Compound; Symmetry; Functional; Remark; Formation energy [eV per atom]
AlRhZrCa; F-43m; DFT (r2SCAN); -; -0.4
PtSn₃S₄Se₄; P3m1; SevenNet-0 (machine-learned potential); doubtful: it includes the strain energy of another functional's geometry; -0.3
AgNaO₂; C2/c; r²SCAN+D4; -; -0.7
Lu₂TeSeH₂; P-6m2; PET-OMat-S (machine-learned potential); -; -1.2
Zr₂NbCN₂; Imm2; hybrid DFT (HSE06); -; -1.4
HgMg₄S₂Se₃; R3m; optB88-vdW; doubtful: it includes the strain energy of another functional's geometry; -1.2
HgLi₂SiS₂Se₂; C2; DFT (LDA); -; -0.8
AlSc₂CaO; P4/mmm; DFT (r2SCAN); -; -1.5
Os₂Mn₂YLaP₄; C222; SCAN; doubtful: it includes the strain energy of another functional's geometry; -0.8
SnZnAu₂S₃Se; P1; r²SCAN+SOC; doubtful: it includes the strain energy of another functional's geometry; -0.3
SrAuZn2Ga; Imm2; DFT (LDA); -; -0.4
PbLi₄Sb₂; R-3m; DFT (r2SCAN); -; -0.6
Al₄Ti₂Sc; I4/mmm; optB88-vdW; -; -0.4
NaKSe; P4/nmm; vdW-DF-cx; -; -1.0
B₂NP; R3m; SevenNet-l3i5 (machine-learned potential); doubtful: it relaxed to a cell whose proportions differ from the given one's by over 8%; -0.3
In₃PAsSb; Cm; r²SCAN+rVV10; doubtful: it includes the strain energy of another functional's geometry; -0.3